Simulation summary

We ran DFT-r2SCAN on a Nb$_5$Sb$_4$(120) slab in I4/m and found that its work function is 4.64 eV.
When C$_5$Ta$_2$Zr$_3$ in C2/m is calculated with DFT-r2SCAN, the net magnetic moment is 0.00 μB per atom.
When ordered Mg$_{0.4}$Cd$_{0.6}$Se in I-4m2 is calculated with DFT-r2SCAN, the volume is 27.8 Å³ per atom.
When Cd$_2$CuInSe$_4$ in I-42m is calculated with DFT-r2SCAN, the lattice thermal conductivity along a at 300 K by the Boltzmann equation in r2SCAN is 6.02 W/(m K), the lattice thermal conductivity along b at 300 K by the Boltzmann equation in r2SCAN is 6.02 W/(m K), the lattice thermal conductivity along c at 300 K by the Boltzmann equation in r2SCAN is 5.92 W/(m K), the free path beyond which half of the heat is carried at 300 K by the Boltzmann equation in r2SCAN is 179.3 nm, the mean lattice thermal conductivity with one isotope of each element at 300 K by the Boltzmann equation in r2SCAN is 6.05 W/(m K) and the share of the heat-carrying phonons' scattering that is by four-phonon collisions at 300 K by the Boltzmann equation in r2SCAN is 24.5 %.
We ran DFT-r2SCAN on Al$_2$InPd$_5$ in I4/mmm and found that its density is 9.58 g/cm³, its energy above competing phases is 1 meV/atom and its states at Fermi level is 0.37 per eV per atom.
We ran r²SCAN with the coupling to phonons on CuKSn$_2$ in Cmcm and found that its Sommerfeld coefficient γ in r2SCAN is 2.97 mJ/(mol K²).
When AgGaMg$_2$S$_4$ in I-42m is calculated with r²SCANh, of the electrons alone, at long wavelengths, the birefringence is 0.054 and the refractive index is 2.139.
We ran DFT-HSE06 on InKTe$_2$ in I4/mcm and found that its net magnetic moment is 0.00 μB per atom.
We ran DFT-r2SCAN on a CaGe$_4$O$_{12}$Y$_2$(010) slab in Cmme (remark: perhaps lowered by a distortion) and found that its surface energy is 1.18 J/m².
We ran HSE06+TS (on r²SCAN+rVV10's structures) on AlGeTe in R-3m (scheme: MBD-FI, parts: layers) and found that its exfoliation energy in HSE06+TS is 19.0 meV/Å².
We ran DFT-r2SCAN on AlNi$_4$Si$_3$ in R3 and found that its mean linear thermal expansion at 300 K in the full quasi-harmonic approximation by r2SCAN is 12.4 10⁻⁶/K and its share of the positive part of the expansion at 300 K that modes with a negative Grüneisen parameter cancel, by r2SCAN is 0.00 %.
We ran r²SCAN+U+rVV10 on Cl$_3$MnNa in R-3 and found that its shear modulus is 14 GPa and its Young's modulus is 36 GPa.
When FeB-type BHf in Pnma is calculated with the Boltzmann equation for a metal (r²SCAN, scaled by Ziman's formula, with PBEsol's spin-orbit correction), the phonon-limited resistivity at 77 K by Ziman's formula in r2SCAN, with any correction for spin-orbit coupling is 2.19 μΩ cm.
When CO$_2$Ti$_3$ in Fddd is calculated with DFT-r2SCAN, the ratio of the second-greatest to the greatest of the three principal plasma energies is 0.78, the share of sunlight that a flat surface absorbs is 33 %, the transmittance of daylight through a film 200 nm thick is 0.00 %, the plasmonic quality −ε1/ε2 at 555 nm is 1.02, the reflectance at 555 nm is 68 % and the contrast of the reflectance between polarisations at 555 nm is 5 points.
We ran DFT-r2SCAN on a C$_2$GaTi$_4$(011) slab in Cmcm and found that its surface energy is 2.36 J/m².
We ran DFT-r2SCAN on CoSn$_6$Y$_2$ in Cmmm and found that its formation energy is -0.41 eV per atom.
We ran r²SCAN+U on Mn2TiO4 in Pnma and found that its net magnetic moment is 0.00 μB per atom. In the lab, Mn2TiO4 (spinel, Fd-3m) shows a saturation moment per atom of 0.071 μB (4.2 K, saturation).
When O$_9$Pb$_2$V$_3$ in Cc is calculated with r²SCAN+U, the lowest optical vibration at Γ is 2 cm⁻¹.
We ran strained cells' stresses (r²SCAN) on pyrochlore Y2Hf2O7 in Fd-3m and found that its longitudinal modulus, as AMSET was given it is 320 GPa.
When BeCa$_2$N$_2$ in I4/mmm is calculated with DFT-HSE06, the lattice thermal conductivity along a at 300 K by the Boltzmann equation in HSE06 is 15.58 W/(m K), the lattice thermal conductivity along b at 300 K by the Boltzmann equation in HSE06 is 15.58 W/(m K), the lattice thermal conductivity along c at 300 K by the Boltzmann equation in HSE06 is 11.00 W/(m K), the free path beyond which half of the heat is carried at 300 K by the Boltzmann equation in HSE06 is 26.1 nm, the mean lattice thermal conductivity with one isotope of each element at 300 K by the Boltzmann equation in HSE06 is 14.52 W/(m K) and the share of the heat-carrying phonons' scattering that is by four-phonon collisions at 300 K by the Boltzmann equation in HSE06 is 8.6 %.
When chalcopyrite MgSiAs2 in I-42d is calculated with Boltzmann equation in the hybrid HSE06, the share of the lattice thermal conductivity that is tunnelling between modes at 300 K by the Boltzmann equation in HSE06 is 0.63 %, the ratio of the best direction's lattice thermal conductivity to the worst's at 300 K by the Boltzmann equation in HSE06 is 1.00, the lattice thermal conductivity in its worst direction at 300 K by the Boltzmann equation in HSE06 is 19.94 W/(m K), the mean width of the phonons, as a share of their frequency, in HSE06 at 300 K is 0.5 % and the mean lattice thermal conductivity at 300 K by the Boltzmann equation in HSE06 is 19.97 W/(m K).
We ran DFT-r2SCAN on Ca2Pd3Bi4 in I4/mmm and found that its volume is 25.5 Å³ per atom.
When the (311) surface of SrBi2Nb2O9 in Cmc21 is calculated with r²SCAN+rVV10, the surface energy is 1.10 J/m².
We ran DD-RSH-CAM with spin-orbit coupling on As$_3$In$_5$Se$_3$ in Pmm2 and found that its computed band gap is 1.03 eV.
When In$_5$Sr in P6/mmm is calculated with phonons alone in r²SCAN, at 300 K, the mean free path of electrons at 300 K in r2SCAN is 3.7 nm.
We ran HSE06, with r²SCAN's spin-orbit correction on CaGe$_3$Se$_4$ in Pm and found that its computed band gap in the photodiode is 0.89 eV.
We ran HSEsol on CuPt-type In$_{0.5}$Ga$_{0.5}$As and found that its volume is 24.9 Å³ per atom.
When B$_4$Cr$_3$Si in Pmmm (wavelength: 633, thickness: 10) is calculated with PBEsol, from the optical spectrum, the plasma energy of the free electrons is 3.63 eV.
We ran DFT-r2SCAN on AsS$_2$Sc$_3$ in Immm and found that its London penetration depth without defects in r2SCAN, with any correction for spin-orbit coupling is 44 nm, its coherence length without defects is 1035 nm, its product of λ and the phonons' mean square energy in r2SCAN, with any correction for spin-orbit coupling is 242 meV² and its logarithmic mean energy of the phonons that couple in r2SCAN, with any correction for spin-orbit coupling is 21.4 meV.
We ran G0W0@r²SCAN on 1T-SiTe2 in P-3m1 and found that its lifetime of electrons at 2 eV by G0W0 is 3.5 fs, its inelastic mean free path of electrons at 2 eV by G0W0 is 1.8 nm, its inelastic mean free path of electrons at 5 eV by G0W0 is 1.63 nm, its lifetime of holes at 2 eV by G0W0 is 2.7 fs and its inelastic mean free path of holes at 2 eV by G0W0 is 2.0 nm.
We ran DFT-r2SCAN on PtSiZr in Pnma and found that its bulk modulus is 196 GPa.
When an Ag$_2$I$_4$Te(20-1) slab in C2/m is calculated with r²SCAN+rVV10, the ionization potential is 5.80 eV.